Computed values

One H2 molecule in porous carbon-doped oxide (SiCOH) with a methyl-to-silicon ratio of 2:3 (Si27C18O45H54 supercell) (guest stationary in the most stable position of one cell, its centre 3.04 Å from the nearest atom of the empty glass, nearest guest–host pair H–O at 2.78 Å) was studied in r²SCAN+rVV10 (remark: the glass is a bond-switching model), where its highest harmonic normal-mode frequency of the gas species with the glass network fixed equals 4350 1/cm, its harmonic vibrational frequency of the guest's 2nd highest mode with the glass atoms frozen equals 280 1/cm, its 3rd highest harmonic normal-mode frequency of the gas species with the glass network fixed equals 180 1/cm and its harmonic wavenumber ν̃ of the 4th highest guest mode in a rigid glass matrix equals 160 1/cm.

A vacancy–F defect pair (V_Ga–F_i) in wurtzite gallium nitride (P63mc) (charge -1, spin 1/2, about C1 symmetry, nucleus: N with 4 Ga at 1.94 to 1.96 Å, 2.92 Å from the atom with the most spin) was studied in r²SCAN on HSE06 geometries (remark: in a test radical the isotropic part was over 25% off the all-electron value), where its a_iso(¹⁴N) equals 6.06 MHz and its nitrogen-14 anisotropic hyperfine parameter (A∥ − a)/2 equals 2.21 MHz.

Within DFT (PBEsol), the band of the bend of OH bonded to Si (the 3rd highest in wavenumber of 3 such; one mode per cell) at the reacting site after the step O-H* + SiMe2(NMe2)2 → O-SiMe(NMe2)2* + CH4 on OH-terminated α-cristobalite SiO2(101) with 4.9 single Si-OH groups per nm² (1.6 nm² surface cell) (remark: not checked against measurements; the product may have lower forms; less sure, as it couples to atoms that were held) is found to have an absolute IR intensity A per cell (E-field perpendicular to the surface) of 37 km/mol.

Within DFT (r2SCAN), a Ga atom (bonded to 4 O; 2.72 Å from the defect) at an O vacancy (charge +2; the missing O was bonded to 3 Ga; nearest metals Ga at 1.7 Å, Ga at 2.1 Å, Ga at 2.7 Å, Ga at 2.7 Å and In at 3.3 Å) in amorphous InGaZnO4 (cooled at 3 K/ps) (remark: such values missed their lab check; a learned potential made the glass; includes a lasting rearrangement of the glass) is found to have a ⁷¹Ga quadrupole coupling constant (C_Q) of -11.0 MHz and a η (EFG) of 0.89.

Within PBE0-D3(BJ), the gas-phase reaction Ti(iBu)(NMe2)3 → TiH(NMe2)3 + Me2C=CH2 (remark: not checked against measurements) is found to have an enthalpy of activation, ΔH‡, at T = 298 K for one step of 137.4 kJ/mol and an entropy of activation at 298 K and 1 bar (one step) of -7 J/(mol K).

O vacancy near the amorphous SiO2/amorphous InGaZnO4 interface (model 2) (2.3 Å into the amorphous InGaZnO4 from interface 1, total charge +1, reaction: H in the O vacancy → the vacancy + H on a nearby anion) was studied in HISS + transition-state theory with a kT/h prefactor (remark: one path at one site in one model; may include a change elsewhere in the stack; the products have a lower arrangement; the end differs between HSE06 and r2SCAN; not checked against measurements), where its common logarithm of the zero-point-corrected back-reaction rate in s⁻¹ at 125 °C equals -12.1 and its common logarithm of the zero-point-corrected back-reaction rate in s⁻¹ at 400 °C equals -1.7.

The reaction Mo(CO)6 → Mo(CO)5* + CO at a full inhibitor layer of butanoic acid (bound by nPrCOOH + NH2* → C4H7O2* + NH3; 4.3 per nm²), less one molecule per cell, on a-Si3N4 surface bearing 4.3 NH2 groups and 4.3 NH groups per nm² (lateral cell area 1.16 nm², under 10 Pa of gas) was studied in transition-state theory on HSE06-D3(BJ)//r²SCAN+rVV10 (remark: not checked against measurements; an unconfirmed saddle; its edge-sharing tetrahedra may be unusually reactive; one patch of a glass that a learned potential made; the separated products may be too high; the slab has a lower form; with estimated vibrations), where its base-10 logarithm of the per-site net rate in s⁻¹ at 150 °C, assuming no competing reactions equals -14.6, its base-10 logarithm of the per-site net rate in s⁻¹ at 250 °C, assuming no competing reactions equals -11.8 and its base-10 logarithm of the per-site net rate in s⁻¹ at 350 °C, assuming no competing reactions equals -10.0.

Within DFT (r2SCAN), diffusion of the Mo self-interstitial along the coincidence interface of tetragonal MoSi2(110) with Si-terminated 3C-SiC(111) (4:9 heterointerface supercell, azimuthal angle 0.1°, misfit strain of -2% and -2.3% accommodated in SiC) (remark: this method missed its lab check; an idealized interface; the defect's lowest form includes an antisite, and might come apart; may depend on the cell's width) is found to have a migration energy barrier in the [-111] direction of 2.52 eV, an in-plane migration barrier perpendicular to [-111] of 2.52 eV, a migration barrier along the easiest direction, referenced to bulk of 1.14 eV and a migration barrier in the easiest direction minus the bulk's, plus the segregation energy of -4.41 eV.

Within rev-vdW-DF2//r²SCAN+rVV10, the reaction Ru(tmm)(CO)3 → Ru(tmm)(CO)2* + CO (Ru(tmm)(CO)3 = tricarbonyl(trimethylenemethane)ruthenium) on amorphous Al2O3 with 7.2 OH per nm² (1.11 nm² cell) (remark: r2SCAN+rVV10 missed its lab check on barriers; a lower path may exist; one patch of a glass that a learned potential made; the slab has a lower form) is found to have a transition-state energy relative to the adsorbed state of 1.55 eV and an apparent activation energy relative to the separated reactants of 0.87 eV.

The etch step (*Si)(*SiF)SiF2 + H(g) → (*Si)SiHF2 + *SiF• (H• breaking the Si-Si chain bond; once the site has reacted with 1 F2) on Si(110), with one F on each top Si atom (1.25 nm² cell) was studied in RPBE//r²SCAN+rVV10 (remark: not checked against measurements), where its ΔE (separated reactants → product) equals -1.00 eV.

c-[CCH2CH2CHCHCH2CH2CH]* + O* → c-[CCCH2CH2CHCHCH2CH2]* + OH* on Ru(0001) was studied in RPBE//rev-vdW-DF2, where its Ea relative to separately adsorbed reactants equals 1.12 eV.

the gas-phase reaction ReF5 → ReF4 + F was studied in PBE0-D3(BJ), where its r(Re-F), leaving ligand, reactant geometry equals 1.892 Å, its total Wiberg-Mayer bond order to the leaving ligand equals 0.67, its reciprocal of the compliance constant of the bond that breaks equals 445 N/m, its sum of Bader atomic charges over the leaving ligand in the reactant equals -0.63 e and its electronic bond dissociation energy without fragment relaxation equals 542 kJ/mol.